Q: What does Hartree-Fock give for HgZn4Se2Te3 (R3m) (+1.2% uniaxial strain along [11-20])?
A: The ΔE vs. the undeformed cell is 0.832 meV atom⁻¹ and the uniaxial stress (+ tensile, − compressive) is 0.722 GPa.

Task: estimate the HSE06 hybrid DFT result for BaCaMo4O8 (Amm2) (+3.6% uniaxial strain along [001]).
Answer: mean atomic volume 11.9 Å3/atom

Task: estimate the DFT (PBEsol) result for gallium tantalate (#65).
Answer: transverse sound velocity vt of the polycrystalline aggregate 3.557 km s⁻¹ and θD from the mean sound velocity 532.2 K

Task: estimate the r2SCAN meta-GGA result for Ca2MgO3 (#71) (P = 4.5 GPa).
Answer: cell length a 3.201 Å, lattice parameter b 4.621 Å, c-axis length 9.692 Å, theoretical density 3.532 g/cm³, mean NN distance 2.220 Å and shortest O–neighbor distance in the first coordination shell 2.169 Å

Task: estimate the DFT-LDA result for rubidium dichloroiodide (#166).
Answer: bulk modulus B0 19 GPa

Q: What does HSE06 hybrid DFT give for WTi2C3 (#8) (using the WMo2C3 cell parameters)?
A: The calculated E_gap is 0.00 eV.

Task: estimate the SevenNet-l3i5 (machine-learned potential) result for Cs2LiTlCl6 (#225) ((001) biaxial strain, ε = +1%).
Answer: ΔE vs. the undeformed cell 0.348 meV atom⁻¹ and mean in-plane stress σ∥ (positive = tensile) 0.183 GPa

Task: estimate the TPSS result for ordered PdIn0.5Al0.5 (#194).
Answer: ΔEf -0.63 eV per atom

Task: estimate the HSE06 hybrid DFT result for Rb2BaPtO4 (#119) (using the K2BaPtO4 cell parameters) (remark: without LO-TO splitting).
Answer: highest phonon wavenumber at q = 0 (without LO–TO splitting) 777 cm^-1

Q: What does DFT (PBEsol) give for Ca8N2P2TeSe (Amm2)?
A: The ΔEf is -1.31 eV per atom.

Q: What does MACE-MPA-0 (machine-learned potential) give for NbPdGe (#189) (remark: without LO-TO splitting)?
A: The highest phonon wavenumber at q = 0 (without LO–TO splitting) is 231 cm^-1.

Task: estimate the r2SCAN+SOC result for TiV5Sn2 (#115).
Answer: calculated E_gap 0.00 eV

Q: What does PBEsol+D3(BJ) give for Ba2ZnSeO6 (#225)?
A: The ΔEf is -1.95 eV per atom.

Q: What does HSE06 hybrid DFT give for MnHfF6 (#225)?
A: The ΔEf is -3.60 eV per atom.

Q: What does r2SCAN meta-GGA give for BaCaGeS4 (#11)?
A: The average distance from Ge to its 4 nearest neighbors is 2.205 Å.

Q: What does DFT (PBEsol) give for Cd3Pd3Zn2 (#71)?
A: The ΔEf is -0.35 eV per atom.